Calculated properties

solid Mn(C7H11)(PMe3)(CO)2 (C7H11 has SMILES C=C(C)[CH-]C(=C)C), orthorhombic molecular crystal, Pnma (No. 62), Z = 4
functional: PBE0-D4//rev-vdW-DF2
remark: the same calculation in rev-vdW-DF2 missed its lab check on differences between like compounds; melting and decomposition are ignored; this method overstates metal-organics' vapor pressures, on average over tenfold; a very soft mode may overstate the entropy and pressure
decimal logarithm of the saturated vapour pressure in Pa at 25 °C: 1.3
decimal logarithm of the saturated vapour pressure in Pa at 50 °C: 2.5
decimal logarithm of the saturated vapour pressure in Pa at 100 °C: 4.5
decimal logarithm of the saturated vapour pressure in Pa at 150 °C: 5.9
subl. temp. (VP = 1 mmHg): 314 K

solid Mo(C5H4tBu)2H2, molecular crystal, space group P-1, 2 formula units per primitive cell
functional: rev-vdW-DF2
remark: this method missed its lab check on differences between like compounds; melting and decomposition are ignored; this method overstates metal-organics' vapor pressures, on average over tenfold; this functional's sublimation energies depend on the pseudopotentials
decimal logarithm of the saturated vapour pressure in Pa at 25 °C: -3.2
decimal logarithm of the saturated vapour pressure in Pa at 75 °C: -0.3
decimal logarithm of the saturated vapour pressure in Pa at 125 °C: 1.9
decimal logarithm of the saturated vapour pressure in Pa at 175 °C: 3.5
subl. temp. (VP = 1 mmHg): 405 K

solid Os(C9H5F3N3)2(CO)2 (C9H5F3N3 has SMILES FC(F)(F)c1cc(-c2ccccn2)[n-]n1), disordered molecular crystal modeled as ordered, space group P2/c, 4 formula units in the primitive cell
functional: r²SCAN+rVV10//rev-vdW-DF2
remark: the same calculation in rev-vdW-DF2 missed its lab check on differences between like compounds; melting and decomposition are ignored; a very soft mode may overstate the entropy and pressure
decimal logarithm of the saturated vapour pressure in Pa at 25 °C: -11.4
decimal logarithm of the saturated vapour pressure in Pa at 175 °C: -1.5
decimal logarithm of the saturated vapour pressure in Pa at 225 °C: 0.4
decimal logarithm of the saturated vapour pressure in Pa at 275 °C: 2.0
subl. temp. (VP = 1 mmHg): 554 K

solid Re(C8H7)(CO)3 (C8H7 has SMILES C1=Cc2ccc[c-]2C1), molecular solid, space group: P-1, formula units per primitive cell: 2
functional: r²SCAN-D4//rev-vdW-DF2
remark: the same calculation in rev-vdW-DF2 missed its lab check on differences between like compounds; melting and decomposition are ignored; this method overstates metal-organics' vapor pressures, on average over tenfold; a very soft mode may overstate the entropy and pressure
decimal logarithm of the saturated vapour pressure in Pa at 25 °C: 0.2
decimal logarithm of the saturated vapour pressure in Pa at 75 °C: 2.6
decimal logarithm of the saturated vapour pressure in Pa at 125 °C: 4.3
subl. temp. (VP = 1 mmHg): 337 K